{"compound": "RuO2", "space_group": "P42/mnm", "system": "interstitial Ar, most stable site, Ar next to 7 O and 1 Ru, host Ru displaced off the lattice sites", "method": "r²SCAN", "remark": "run without spin, though r2SCAN would give the crystal moments", "d_min(Ar-O) [Å]": 2.23, "d_min(Ar-Ru) [Å]": 2.33, "d(Ar–V_Ru) with the vacancy at the nearest ideal Ru site [Å]": 0.88}